crystal  system  functional  remark  net QTAIM charge of the adsorbate [e]  adsorption-induced vacuum level shift [eV]
SiH₃(NiPr₂) on hydroxylated bixbyite In₂O₃(111) with 3.4 bridging OH per nm²  associative (non-dissociative) adsorption at 0.56 nm⁻²  r2SCAN+rVV10  at best metastable, as a reacted form is lower in r2SCAN+rVV10; a bond of the surface opens  0.20  0.11